DFT results

r2SCAN predicts that the 121Sb Mössbauer effect in tetragonal MgO₆RuSb (No. 102) has an antimony isomer shift referenced to InSb of 7.90 mm/s, an e²qQ for Sb of 1.87 mm/s, a principal EFG component Vzz at the Sb site of -4.27 ×10²¹ V/m² and an asymmetry parameter of the electric field gradient at Sb of 0.49. r2SCAN predicts that Na3Cd3RuO8 (R-3m) has a mean Bader basin volume V_Bader of Na of 8.1 Å^3, a mean Bader basin volume V_Bader of Cd of 15.3 Å^3, a mean Bader basin volume V_Bader of Ru of 9.0 Å^3 and a mean Bader basin volume V_Bader of O of 14.8 Å^3. r2SCAN predicts that orthorhombic MgPRu (No. 62) has a mean Bader charge on magnesium atoms of 1.64 e, a mean Bader charge on ruthenium atoms of -0.65 e and a mean Bader charge on phosphorus atoms of -0.98 e. r2SCAN gives orthorhombic Co₅NiPt₂ (No. 55) a saturation magnetisation μ_0M_s of 1.36 T and a spin polarization at the Fermi level of -66 %. r2SCAN+rVV10 predicts that rhombohedral Au₂BiSb (No. 166) has an absorption cross section per unit volume of a small sphere in water from 400 to 700 nm of 6.7 μm²/μm³ and an absorption cross section per unit volume of a small sphere in water from 700 to 1350 nm of 2.0 μm²/μm³. r2SCAN gives orthorhombic Cu₃MnS₂Se₂ (No. 35) a single-crystal elastic constant C44 of 18.2 GPa, a single-crystal elastic constant C55 of 18.0 GPa and a single-crystal elastic constant C66 of 27.1 GPa. r2SCAN+rVV10 predicts that monoclinic CaCeK₂Te₄ (No. 10) has a hole effective mass along b of 0.78 m_0, an effective mass of holes normal to the (100) plane of 1.6 m_0 and a c-axis hole mass mh,c of 4.2 m_0. HSE06 predicts that monoclinic InLaS₃ (No. 11) has a calculated band-gap energy of 2.01 eV.